When CsAu(NH3) (space group No. 15) is calculated with r²SCAN, the abs(CQ) for Au is 223 MHz and the highest nuclear quadrupole resonance frequency of gold is 119 MHz.
We ran r²SCAN on ordered Rb0.5K1.5OsO3 (space group No. 147) and found that its Os-site Vzz is 6.56 ×10²¹ V/m² and its EFG asymmetry (Os) is 0.00.
When electron transport in La3AgGeS7 (space group No. 173) is calculated with HSE06 + SOC, the Seebeck coefficient (1e+21 cm⁻³ doping, 300 K) is -30 μV K⁻¹.
When MnPt9Zn2 (space group No. 123) is calculated with r²SCAN + SOC, the magnetic anisotropy constant K is -0.58 MJ/m³.
We ran HSE06 + SOC on the GaAs1−xSbx (x = 0.75)/In0.4375Ga0.5625P0.3125Sb0.6875 interface, strained to InAs (110) and found that its ΔEc (second layer relative to the first layer) is 0.095 eV and its computed band gap of the second layer is 0.494 eV.
When the (20-1) face of dibismuth tetroxide (BiO2) (space group No. 15) (top layer a half-occupied layer of Bi, then 2 O) is calculated with r²SCAN, the surface relaxation Δz of the outer Bi atoms (relative to the slab center, outward positive) is -0.15 Å.
When SrIrIn4 (space group No. 51) is calculated with r²SCAN, the Ir-site Vzz is 1.32 ×10²¹ V/m² and the EFG asymmetry (Ir) is 0.87.
When recoil-free γ-ray resonance absorption by gold-197 in Zr3AuAl3Si2 (space group No. 189) is calculated with r²SCAN, the ΔEQ(Au) is -0.29 mm/s, the Au-site Vzz is -2.74 ×10²¹ V/m² and the EFG asymmetry (Au) is 0.00.